First-principles data

According to HLE17, Bi₃Ga₂AlCs₃H₃ [No. 146] (remark: doubtful: the gap is so narrow that the bands may be inverted) has an electron effective mass of 0.03 m_e.

According to rev-vdW-DF2, cadmium on the gallium site in Ga₄Pt₅Ba₂ [No. 69] (1 in 12) (remark: doubtful: it includes the strain energy of another functional's geometry) has a substitution energy of 0.8 eV.

At the r²SCAN level, scandium on the calcium site (next to 4 Ca and 12 Pt) in InPt₈Ca₃ [No. 8] (1 in 9) shows a substitution energy of 0.2 eV.

At the HISS level, the (110) surface of W5As4 [I4/m] (6.8 Å film) (remark: doubtful: it includes the strain energy of another functional's geometry) shows a surface energy of 1.4 J/m2.

At the GGA-PBEsol level, hafnium on the tantalum site (site 2 of 2) in MoWTa₂N₄ [No. 10] (1 in 8) shows a density of states within about 0.4 eV of the Fermi level of 0.383 states/eV per atom.

According to HISS, an Al₂Ga₂NP₃(11-20) slab [No. 160] (7.3 Å film) has an electron affinity of 3.6 eV.

According to LDA, PbZr₂Ba₃O₉ [No. 164] (remark: doubtful: it includes the strain energy of another functional's geometry) has a formation energy of -3.1 eV/atom.

At the HSE06 level, Zn₅HgCd₂S₈ [No. 8] shows a calculated widest gap near the Fermi level of 2.394 eV and a calculated gap between filled and empty levels of 2.394 eV.